DFT results

Calculations on the Ir2PdSi2 (100) surface (P4/mbm, tetragonal) (14.0 Å thin film) with r2SCAN+SOC yield a surface energy of 2.2 J/m².
With HSE, we obtain for the (010) surface of AgCoF4 (Cmmm) (14.5 Å film) (remark: not the ground state) a surface energy of 0.1 J/m².
Calculations on the MnP-type PdSi (110) surface (4.4 Å thin film) with HSE (remark: doubtful: it includes the strain energy of another functional's geometry) yield a surface energy of 1.4 J/m².
Calculations on the Y2Cr2CSi2 (100) surface (C2/m, monoclinic) (4.3 Å thin film) with optPBE-vdW (remark: doubtful: it includes the strain energy of another functional's geometry) yield a surface energy of 2.4 J/m².
Calculations on the (10-11) surface of hexagonal Gd2O2S (P-3m1) (8.9 Å film) with MACE-MPA-0 (machine-learned potential) yield a surface energy of 1.5 J/m².
Calculations on the Sr2ScO3Cl (100) surface (P4/nmm, tetragonal) (4.1 Å thin film) with HSE yield a surface energy of 0.7 J/m².
With r²SCAN, we obtain for the Ag3Zn2F8 (010) surface (C2/m, monoclinic) (9.6 Å thin film) (remark: doubtful: it includes the strain energy of another functional's geometry) a surface energy of 0.4 J/m².
Calculations on the (110) surface of Cs2SrZn2S4 (C2/m) (11.8 Å film) with HSE (remark: doubtful: it includes the strain energy of another functional's geometry) yield a surface energy of 0.3 J/m².
With r²SCAN, we obtain for the RuCo4Ni (110) surface (Amm2, orthorhombic) (6.4 Å thin film) a surface energy of 2.6 J/m².
With r²SCAN, we obtain for the La4YGa5 (110) surface (P4/mmm, tetragonal) (7.8 Å thin film) a surface energy of 1.0 J/m².
Calculations on the In3P2As (100) surface (Pmn2_1, orthorhombic) (6.3 Å thin film) with GGA-PBEsol yield a surface energy of 0.7 J/m².
Calculations on the In4GaAs5 (100) surface (I-4, tetragonal) (9.5 Å thin film) with r²SCAN yield a surface energy of 0.9 J/m².
Calculations on the (001) surface of MoPt6Ni5 (Immm) (11.4 Å film) with GGA-PBEsol yield a surface energy of 2.4 J/m².
With vdW-DF-cx, we obtain for the Ba5Ca (101) surface (P4/mmm, tetragonal) (13.7 Å thin film) (remark: doubtful: it includes the strain energy of another functional's geometry) a surface energy of 0.7 J/m².
Calculations on the Sn2HgBi2 (100) surface (P-1, triclinic) (4.4 Å thin film) with GGA-PBEsol yield a surface energy of 0.4 J/m².
Calculations on the Nb4CrN5 (001) surface (I4/m, tetragonal) (8.6 Å thin film) with MACE-MPA-0 (machine-learned potential) yield a surface energy of 0.9 J/m².
Calculations on the (100) surface of LaRuCoB2 (I-4m2) (11.3 Å film) with r²SCAN yield a surface energy of 2.2 J/m².
With GGA-PBEsol, we obtain for the (110) surface of HfMnAu4 (P4/mmm) (9.8 Å film) a surface energy of 1.3 J/m².
Calculations on the SrLaIn (10-10) surface (P6_3/mmc, hexagonal) (9.7 Å thin film) with GGA-PBEsol yield a surface energy of 1.1 J/m².
With MACE-MPA-0 (machine-learned potential), we obtain for the Hf3Se (100) surface (I-4, tetragonal) (10.8 Å thin film) a surface energy of 1.5 J/m².
With HSE, we obtain for the La2PdAs (110) surface (Cmcm, orthorhombic) (8.1 Å thin film) (remark: doubtful: it includes the strain energy of another functional's geometry) a surface energy of 1.1 J/m².
With r2SCAN+D4, we obtain for the RbZnP (11-20) surface (P6_3/mmc, hexagonal) (10.1 Å thin film) a surface energy of 0.5 J/m².
With SevenNet-l3i5 (machine-learned potential), we obtain for the Ca3Pt4Ga2 (110) surface (C2/m, monoclinic) (7.8 Å thin film) a surface energy of 0.8 J/m².
With rev-vdW-DF2, we obtain for the Pd3AuSn6 (11-20) surface (R-3m, rhombohedral) (8.8 Å thin film) (remark: doubtful: it includes the strain energy of another functional's geometry) a surface energy of 0.8 J/m².